First-principles data

When ClNNaSc (R3m, #160) is calculated with DFT-HSE06, the computed band gap is 4.7 eV.

When a neutral ruthenium-on-aluminum antisite (Ru(Al)) in L21 AlNbRu2 (32-site supercell) is calculated with DFT-PBE, the mean outward shift of the defect site's first shell of neighbours is 0.037 Å and the largest shift of a host atom is 0.037 Å.

We ran PET-OMAD-S (machine-learned potential) on ordered Ta0.5Nb0.5C (C2/m, #12) and found that its bulk modulus is 292 GPa.

When a (110)-oriented surface of F2LaN2Ta (Cmc21, #36) (3.7-Å-thick slab) is calculated with DFT-PBE, the surface energy is 0.1 J/m2.